DFT results

| formula | space group | theory | remark | K/G | compressional wave velocity [km s⁻¹] | transverse sound velocity [km s⁻¹] | average elastic wave velocity vm [km s⁻¹] | θ_Debye [K] | minimum phonon thermal conductivity [W/(m K)] |
|---|---|---|---|---|---|---|---|---|---|
| tetragonal Fe₁₃Ir₃ intermetallic | P4/mmm, no. 123 | r2SCAN | metallic, and in good metals electrons carry most of the heat | 2.22 | 5.51 | 2.92 | 3.27 | 419 | 1.2 |